formula & symmetry & functional & shear modulus [GPa] & E [GPa] \\
\hline
skutterudite Ir$_2$Sn$_3$Te$_3$ & R$\bar{3}$ & r2SCAN+rVV10 & 59 & 147 \\
NiFeAs$_4$ & P2$_1$/c & r2SCAN & 83 & 202 \\
MnCo2Al4 & R-3m & r2SCAN & 92 & 227 \\
TaTiO$_4$ & I4$_1$md & r2SCAN+U & 102 & 266 \\
CoP$_2$O$_6$ & C2/c & r2SCAN & 41 & 103 \\
NdFe6Ga6 & Immm & r2SCAN & 68 & 168 \\
SnPd & P6$_3$/mmc & r2SCAN & 30 & 84 \\
Ba$_5$Sb$_3$O & I4/mcm & r2SCAN+rVV10 & 21 & 52 \\